DFT results

(301)-oriented Co4 Ni5 surface in I4/mmm by RPBE => RPBE ΔE_ads(*H) -0.39 eV, energy of adsorption of OH (GGA-RPBE) -0.07 eV, H adsorption energy minus OH adsorption energy (RPBE) -0.32 eV
(101)-oriented Ba1 Sb3 Sr1 surface in Pnna by RPBE => RPBE ΔE_ads(*H) 0.28 eV, energy of adsorption of NH2 (GGA-RPBE) -0.29 eV, H adsorption energy minus NH2 adsorption energy (RPBE) 0.58 eV